Compound  Method  Remark  Electronic reaction energy [eV]  Reaction free energy with each gas at 1 bar (200 °C) [eV]  Reaction free energy with each gas at 1 bar (300 °C) [eV]  Reaction free energy with each gas at 1 bar (400 °C) [eV]
reaction 7 [Al(CH3)2Cl]2(g) + ZrI4(g) → ZrAl3(s) + 4 Al(CH3)2I(g) + 7 Al(CH3)Cl2(g) + 13 CH3(g)  optB88-vdW//rev-vdW-DF2  this method missed its lab check, putting depositions too far uphill  32.83  19.34  16.87  14.43
reaction MoH2Cp2(g) + 2 SiH3CH3(g) → MoSi2(s) + CpH(g) + 7/2 C2H2(g) + 11/2 H2(g)  optB88-vdW//rev-vdW-DF2  this method missed its lab check, putting depositions too far uphill  7.84  2.63  1.70  0.75
the reaction TiI4(g) + 5 SiH4(g) → TiSi2(s) + 3 SiH3I(g) + 11/2 H2(g) + 1/2 I2(g)  rev-vdW-DF2  this method missed its lab check, putting depositions too far uphill  0.46  -1.24  -1.56  -1.90
reaction Mo(N(CH3)2)4(g) + 2 CH3OH(g) → Mo(s) + 4 HN(CH3)2(g) + 2 HCHO(g)  r²SCAN+rVV10//rev-vdW-DF2  this method missed its lab check, putting depositions too far uphill  0.88  -1.45  -1.90  -2.34